Computed values

compound	symmetry	theory	result
CaAgCrF6	P-31c	r2SCAN+U	electron effective mass m* 3.20 m_e
hexagonal YRh3Sn2	P6mm	DFT (r2SCAN)	E_form -0.72 eV/atom
rhombohedral LaNi2Zn	R-3m	DFT (r2SCAN)	La 5d PDOS per atom integrated over occupied states 2.5; EF-referenced center of mass of the occupied La 5d partial DOS -2.41 eV; La 4f PDOS per atom integrated over occupied states 0.2; EF-referenced center of mass of the occupied La 4f partial DOS -1.81 eV; Ni 3d PDOS per atom integrated over occupied states 8.9; EF-referenced center of mass of the occupied Ni 3d partial DOS -1.84 eV
monoclinic SrSn3S4	Pm	r2SCAN+SOC	spin-splitting energy ΔE (VB) 2 meV; conduction-band spin splitting 59 meV
BaWO4	P21/c	DFT (r2SCAN)	energy separation ΔE to the next valence band 0.00 eV
orthorhombic TiRuSi	Pnma	DFT (r2SCAN)	EFG tensor eigenvalue Vzz for Ti -2.27 ×10²¹ V/m²; EFG asymmetry (Ti) 0.43; magnitude of the Ti quadrupole coupling constant 13.6 MHz; highest pure quadrupole resonance frequency of titanium 2.85 MHz; EFG tensor eigenvalue Vzz for Ru 3.24 ×10²¹ V/m²; EFG asymmetry (Ru) 0.88
tetragonal Pd5SnSi	P4/mmm	DFT (r2SCAN)	optical absorption per unit volume of a small spherical particle in water between 400 and 700 nm 17 μm²/μm³; optical absorption per unit volume of a small spherical particle in water between 700 and 1350 nm 3.6 μm²/μm³
trigonal Y2Pd12Sn7	P-3	DFT (r2SCAN)	calculated bandgap energy 0.00 eV
CdMnS2	P3m1	DFT (r2SCAN)	mean Bader charge on cadmium atoms 0.93 e; mean Bader charge on manganese atoms 1.24 e; mean Bader charge on sulfur atoms -1.09 e
orthorhombic Sr2AgF6	Cmce	r2SCAN shifted to the HSE06 gap	static index of refraction (electronic only) 1.54; clamped-ion dielectric permittivity ε(∞) 2.38; n at 589 nm 1.56; birefringence in the long-wavelength limit 0.043; refractive-index anisotropy at 589 nm 0.050; Abbe value 40
rhombohedral BaSrPdZn	R3m	r2SCAN+rVV10	density of electronic states at εF 0.52 per eV per atom
tetragonal Ti5MnIr4	P4/mmm	DFT (r2SCAN)	magnetic moment 0.00 μB per atom
triclinic barium pyroarsenate	P-1	DFT (r2SCAN)	NN As–O separation 1.66 angstrom; NN Ba–O separation 2.64 angstrom
orthorhombic MgGaAlS4	Imma	DFT (r2SCAN)	Pugh's ratio B/G 1.87; longitudinal speed of sound 6.90 km s⁻¹; transverse sound velocity 3.86 km s⁻¹; vm 4.29 km s⁻¹; Debye temp. 481 K; minimum lattice thermal conductivity 1.2 W m⁻¹ K⁻¹
monoclinic ordered BeBr1.5Cl0.5	Cm	r2SCAN+rVV10	density-of-states mass of conduction electrons 0.57 m_e; Nc at 300 K 1.1e+19 cm⁻³; energy separation to the next conduction band 0.11 eV; hole effective mass mh* 3.6 m_e; hole DOS mass mdh 4.8 m_e; effective density of states in the valence band at 300 K 2.6e+20 cm⁻³
tetragonal YScPd2	P4/mmm	DFT (r2SCAN)	wavelength of the dip in reflectivity 400 nm; R_min at the reflectivity dip 21 %
monoclinic Pd8CuAg2	C2/m	DFT (r2SCAN)	mean Bader charge on palladium atoms -0.07 e; mean Bader charge on copper atoms 0.31 e; mean Bader charge on silver atoms 0.13 e
tetragonal Sr2Zn4InSi3	P-4m2	DFT (r2SCAN)	resistivity–mean free path product along the worst axis 161 ×10⁻¹⁶ Ω m²
YAu2ZnAl	I-4m2	DFT (r2SCAN)	mass per unit volume 9.84 g/cm³
Sr2Pt2In3Sn	Cm	DFT (r2SCAN)	density of electronic states at εF 0.39 per eV per atom
monoclinic Mg4Ag2Au3	C2/m	DFT (r2SCAN)	reflectance at a wavelength of 450 nm 74 %; reflectance at a wavelength of 550 nm 71 %; reflectance at a wavelength of 633 nm 75 %; reflectance at a wavelength of 650 nm 77 %
monoclinic Co2GeTa4Se12	C2/m	r2SCAN+rVV10	cell volume per atom 21.9 A^3/atom
tetragonal ytterbium nickel borocarbide	I4/mmm	DFT (r2SCAN)	mean Bader charge on ytterbium atoms 1.59 e; mean Bader charge on nickel atoms -0.11 e; mean Bader charge on boron atoms 0.53 e; mean Bader charge on carbon atoms -2.43 e
Ba4Ag2Au5	P2/m	DFT (r2SCAN)	E_form -0.64 eV/atom
orthorhombic KPdZrF7	Pnna	r2SCAN shifted to the HSE06 gap	direct-transition absorption onset at α = 1 × 10⁴ cm⁻¹ 4.08 eV; calculated onset energy in excess of the band gap Eg 0.02 eV; direct-transition absorption onset at α = 10 × 10⁴ cm⁻¹ 4.30 eV; α_direct at λ = 589 nm 0.00 per μm; ideal PCE at 0.5 μm absorber thickness (direct transitions only) 0.0 %
tetragonal ZrNbRu2	P4/mmm	DFT (r2SCAN)	Zr 4d PDOS per atom integrated over occupied states 2.9; EF-referenced center of mass of the occupied Zr 4d partial DOS -3.26 eV; Nb 4d PDOS per atom integrated over occupied states 4.0; EF-referenced center of mass of the occupied Nb 4d partial DOS -3.48 eV; Ru 4d PDOS per atom integrated over occupied states 7.3; EF-referenced center of mass of the occupied Ru 4d partial DOS -3.30 eV
orthorhombic NbW6Mo	Cmmm	DFT (r2SCAN)	mean Bader basin volume V_Bader of Nb 13.3 Å³; mean Bader basin volume V_Bader of W 16.7 Å³; mean Bader basin volume V_Bader of Mo 15.1 Å³
hexagonal SrAg2In	P6_3/mmc	DFT (r2SCAN)	optical dielectric constant (real part, 633 nm) -4.3; imaginary part of the relative permittivity at 633 nm 5.8
tetragonal Pd8Zn	I4/mmm	DFT (r2SCAN)	Pd 4d partial density of states at the Fermi level per eV per Pd atom 1.47; Zn 3d partial density of states at the Fermi level per eV per Zn atom 0.006
orthorhombic Sr3(BH4)3(BO3)	Cmc2_1	r2SCAN shifted to the HSE06 gap	direct-transition absorption onset at α = 1 × 10⁴ cm⁻¹ 7.01 eV; calculated onset energy in excess of the band gap Eg 0.96 eV; direct-transition absorption onset at α = 10 × 10⁴ cm⁻¹ 7.72 eV; α_direct at λ = 589 nm 0.00 per μm; ideal PCE at 0.5 μm absorber thickness (direct transitions only) 0.0 %
rhombohedral CsAcSe2	R-3m	r2SCAN+rVV10 shifted to the HSE06 gap	static index of refraction (electronic only) 2.15; clamped-ion dielectric permittivity ε(∞) 4.64; n at 589 nm 2.26; birefringence in the long-wavelength limit 0.071; refractive-index anisotropy at 589 nm 0.093; Abbe value 13
monoclinic LaBS3O12	C2/c	DFT (r2SCAN)	mean Bader basin volume V_Bader of La 18.2 Å³; mean Bader basin volume V_Bader of B 1.1 Å³; mean Bader basin volume V_Bader of S 3.4 Å³; mean Bader basin volume V_Bader of O 15.5 Å³